HSE12 run on fergusonite LuNbO4 finished: calculated widest gap near the Fermi level = 5.792 eV, calculated gap between filled and empty levels = 5.792 eV
DFT (PBEsol) run on tetragonal GaNi14V (space group P4/mmm), neutral missing nickel atom (Va(Ni)) (site 5 of 5), 32-site supercell finished: density of states within about 0.4 eV of the Fermi level = 1.396 states/eV per atom, spin polarisation near the Fermi level = -34.04 %, net spin moment of the cell = 8.703 μB, largest spin moment on one atom = 0.675 μB
OFR2 run on tetragonal AgO4Ra2ReS2 (space group I4/mmm) finished: formation energy = -1.6 eV per atom
TM run on tetragonal Ga2PtZr2 (space group P4/mbm) finished: density of states within about 0.2 eV of the Fermi level = 0.366 states/eV per atom
PET-OMat-S (machine-learned potential) run on Co3CuAl4 (space group P4/mmm), neutral Co vacancy (site 2 of 2), 32-atom cell, from the pure elements finished: formation energy = 1.3 eV
PBE0 run on triclinic As4In7PSb2 (space group P1), neutral arsenic on the indium site (AsIn) (site 4 of 7), 28-site supercell finished: calculated widest gap near the Fermi level = 0.647 eV, calculated gap between filled and empty levels = 0.647 eV
HSE06 hybrid DFT run on tetragonal FeMn3Ni2 (space group P4/mmm) finished: magnetic moment = 2.2 μB per atom
LDA+SOC run on Heusler CeCu2In, (110) face, 4.7 Å thick layer finished: work function = 3.2 eV